Calculated properties

Task: estimate the hybrid DFT (HSE06) result for the (01-1) facet of Co2B2O5 (cobalt pyroborate) (P-1) (top layer O, then Co, from the bulk band edges).
Answer: ionization potential 6.95 eV

Q: What does hybrid DFT (HSE06) give for a Tb-for-Mg substitution in MgSiP2 (magnesium silicon phosphide) (Pna2_1) (remark: 4f levels left out)?
A: The transition level above valence band (+1/0) is 2.05 eV, the transition level below conduction band (+1/0) is 0.49 eV, the transition level above valence band (0/-1) is 2.52 eV and the transition level below conduction band (0/-1) is 0.03 eV.

Q: What does hybrid DFT (HSE06) give for Al on Zn's site in MgZnSeS (P3m1)?
A: The transition level above valence band (+1/0) is 2.81 eV and the transition level below conduction band (+1/0) is 0.04 eV.

Task: estimate the DFT (r2SCAN) result for the (010) facet of wurtzite-derived Mg2N3P (top layer N, then Mg2P).
Answer: surface energy 1.64 J/m2

Task: estimate the DFT (r2SCAN) result for the (20-1) facet of RhSc5 (C2/m) (top layer half a plane of Sc, then Sc and Sc).
Answer: tensile surface stress averaged over directions 0.9 N/m

Q: What does hybrid DFT (HSE06) give for a Li-for-Sr substitution in CaFe2O4-type strontium indate?
A: The transition level above valence band (+1/-1) is 1.08 eV and the transition level below conduction band (+1/-1) is 2.40 eV.

Task: estimate the DFT (r2SCAN) result for the (100) facet of AgHf (P4/nmm) (top layer AgHf, then AgHf).
Answer: work function 3.52 eV

Q: What does DD-RSH-CAM give for a S-for-As substitution in As6Ca5Ga2 (Pbam) (site multiplicity 4, Wyckoff letter h, frac. coords 0.16 0.1 0.5) (remark: further charges may be stable)?
A: The transition level above valence band (+1/-1) is 0.66 eV and the transition level below conduction band (+1/-1) is 0.09 eV.

Task: estimate the r2SCAN with HSE06 band edges result for a vacancy on the Zn sublattice in CdO2Zn (Pna2_1) (at the allowed chemical potentials that minimize its formation energy) (remark: further charges may be stable).
Answer: formation energy with Fermi level at valence band top (charge +4) 4.19 eV, formation energy with Fermi level at valence band top (charge +2) 3.45 eV, formation energy with Fermi level at valence band top (charge +1) 4.03 eV, formation energy with Fermi level at valence band top (charge 0) 4.59 eV, formation energy with Fermi level at valence band top (charge -1) 5.52 eV and formation energy with Fermi level at valence band top (charge -2) 6.70 eV

Task: estimate the hybrid DFT (HSE06) result for Se on the B site in B6BrCs3H12Se4 (P6_3mc).
Answer: transition level above valence band (+1/0) 2.22 eV, transition level below conduction band (+1/0) 3.40 eV, transition level above valence band (0/-1) 2.38 eV and transition level below conduction band (0/-1) 3.24 eV

Task: estimate the DFT (r2SCAN) result for a S-for-O substitution in β-gallium oxide (remark: S_O(+4) may not be converged; the host may rearrange around S_O(+4)).
Answer: transition level above valence band (+4/+2) 0.25 eV

Q: What does r2SCAN+rVV10 with HSE06 band edges give for interstitial Te in BeCd3Te4 (P-43m)?
A: The unpaired electrons (charge +1) is 1, the unpaired electrons (charge 0) is 0.00 and the unpaired electrons (charge -2) is 0.00.

Task: estimate the DFT (r2SCAN) result for the (20-1) facet of C3Cr2Y2 (C2/m) (top layer C, then Cr and, on the other side, top layer Y, then C).
Answer: mean surface energy 1.89 J/m² and mean tensile surface stress averaged over directions -0.7 N/m

Q: What does r2SCAN+rVV10 give for the (010) facet of NdTe3 (neodymium tritelluride) (Cmcm) (top layer 2 Te, then Nd)?
A: The outer atoms move out from slab middle (Te) is 0.01 Å.

Q: What does r2SCAN+rVV10 give for the (152) facet of CdSeTe4Zn4 (Imm2) (top layer Zn4Te4, then CdSe, from the bulk band edges)?
A: The ionization potential is 5.43 eV.

Task: estimate the r2SCAN+U result for the (110) surface of LaMn2O5 (Pbam) (ending in Mn over 2 O, La and 3 O and, on the other side, ending in 2 O over Mn, La, 4 O, La, Mn, 2 O, Mn, 2 O, La and 4 O).
Answer: mean surface energy 1.46 J/m², filled surface states above valence top 0.59 eV, empty surface states below conduction bottom 0.52 eV and mean tensile surface stress averaged over directions 0.0 N/m

Q: What does DFT (r2SCAN) give for the (0001) facet of CrS6Ti3 (R-3) (top layer half a plane of Cr, then 3 S)?
A: The work function is 3.98 eV.

Task: estimate the DD-RSH-CAM result for a W interstitial in ceria (CeO2) (Fm-3m).
Answer: emission width at 300 K (hole capture at charge +3) 0.52 eV

Q: What does DFT (r2SCAN) give for the (10-11) facet of Ge3Zr5 (P6_3/mcm) (top layer half a plane of Zr, then Ge)?
A: The tensile surface stress averaged over directions is 2.3 N/m.

Task: estimate the r2SCAN+rVV10 result for BiGaS6Y2 (P2_1/m).
Answer: exfoliation energy 63.4 meV/Å², exfoliation energy 157 meV/atom, exfoliation energy without relaxing the layer 86.7 meV/Å² and layer ionisation energy 4.49 eV

Task: estimate the DFT (r2SCAN) result for CdYb (Pm-3m).
Answer: states at Fermi level with spin-orbit coupling 2.10 per eV per atom

Task: estimate the hybrid DFT (HSE06) result for interstitial S in Mg2S4Sn (Pnma).
Answer: transition level above valence band (+2/0) 0.96 eV, transition level below conduction band (+2/0) 2.28 eV, transition level above valence band (0/-1) 2.96 eV, transition level below conduction band (0/-1) 0.28 eV, transition level above valence band (-1/-2) 3.03 eV and transition level below conduction band (-1/-2) 0.21 eV

Task: estimate the hybrid DFT (HSE06) result for In on Cd's site in HgCd3Te4 (I-42m) (site 2b at 0 0 0.5).
Answer: transition level above valence band (+1/0) 1.15 eV and transition level below conduction band (+1/0) 0.00 eV

Q: What does r2SCAN with HSE06 band edges give for Li vacancy in Li4UO5 (I4/m) (remark: further charges may be stable)?
A: The unpaired electrons (charge 0) is 1 and the unpaired electrons (charge -1) is 0.00.

Task: estimate the DFT (r2SCAN) result for the (001) facet of PdSiY (Pmmn) (top layer Pd, then Si and Y).
Answer: outer atoms move out from slab middle (Pd) -0.18 Å

Task: estimate the r2SCAN+rVV10 result for Br2CeO2Y (P4mm).
Answer: exfoliation energy 19.5 meV/Å², exfoliation energy 51 meV/atom, layer thickness between outermost nuclei 5.64 Å, layer spacing in the crystal 7.90 Å and shortest contact between layers 3.69 Å

Q: What does hybrid DFT (HSE06) give for the (01-12) facet of F6NiPb (R-3) (top layer F, then 2 F, from the bulk band edges)?
A: The electron affinity is 7.20 eV.

Task: estimate the hybrid DFT (HSE06) result for the (110) facet of ZnSO4 (zinc sulfate) (Cmcm) (top layer half a plane of Zn, then O, from the bulk band edges).
Answer: electron affinity 2.62 eV

Q: What does hybrid DFT (HSE06) give for C on Al's site next to C on O's site in alpha-Al2O3 (R-3c) (remark: C_Al–C_O(+5) may not be converged; the host may rearrange around C_Al–C_O(+5); C_O(+4) may not be converged; a level of C_Al–C_O may be missing)?
A: The binding energy (positive if they attract) (C_Al(+1) + C_O(+4) → C_Al–C_O(+5)) is 2.90 eV.

Task: estimate the DFT (r2SCAN) result for a neutral vacancy on the Al sublattice in rhombohedral aluminum fluoride (Al-rich limit).
Answer: formation energy 19.56 eV

Q: What does DFT (r2SCAN) give for the (111) surface of Ca2ScTaN4 (P2/m) (ending in 2 N over Ca2ScTa, from the bulk band edges)?
A: The ionization potential is 3.27 eV.

Q: What does r2SCAN with HSE06 band edges give for N on the Al site in beta-Al2Ca3N4?
A: The transition level above valence band (-2/-3) is 2.67 eV and the transition level below conduction band (-2/-3) is 1.07 eV.